Calculated properties

Calculations on rhombohedral Mg2Ti3GaO8 (R-3m, no. 166) with PBEsol yield an electronic density of states near the Fermi level (within about 0.4 eV) of 0.458 states/eV per atom, an electron spin polarization in an energy window around E_F of 22.27 % and a largest atomic spin magnetic moment of 0.541 μ_B.

Calculations on orthorhombic Sr4Ni3As (Pmm2, no. 25) with PBEsol yield an electronic density of states near the Fermi level (within about 0.2 eV) of 0.602 states/eV per atom, a polycrystalline shear modulus in the Voigt-Reuss-Hill approximation of 20.19 GPa, a Hill Young's modulus E_H of 51.38 GPa, a Poisson's ratio (Voigt–Reuss–Hill average) of 0.272, a polycrystalline longitudinal elastic wave velocity v_l of 3.619 km s⁻¹ and a transverse wave speed c_T in a polycrystalline solid of 2.025 km s⁻¹.

With PBEsol+DMFT, we obtain for orthorhombic Nb2PtPd3 (Pmm2, no. 25) a calculated VBM–CBM gap of 0.00 eV.

Calculations on chalcopyrite CuBSe2 (I-42d, no. 122) (at 3 GPa) with MS-PBEl yield a hole effective mass m_h* harmonically averaged over directions of 0.433 m₀.

With PBEsol, we obtain for Ni2AgCuAl6 (P3m1) a V/N of 14.7 Å³ per atom.

With PBEsol, we obtain for orthorhombic AgAu2AsS4 (Pmn21, no. 31) a calculated VBM–CBM gap of 0.00 eV.

Calculations on tetragonal LaPtGa3 (I4mm, no. 107) (on the lattice of LaNiGa3) with r2SCAN yield an electronic density of states near the Fermi level (within about 0.2 eV) of 0.420 states/eV per atom.

Calculations on orthorhombic Ta3W13 (Amm2, no. 38) (+2% uniaxial strain along [010]) with r2SCAN yield a V/N of 16.4 Å³ per atom.